Simulation summary

We ran DFT-PBEsol on EuSrSb2As2 (Pm) and found that its mean distance from the Eu site to its 10 nearest neighbours is 3.211 Å.